Simulation summary

When the (021) face of calcium hafnium nitride (CaHf$_{3}$N$_{4}$) in Cmmm, #65 is calculated with r2SCAN, the γ$_{surf}$ is 1.42 J/m^2.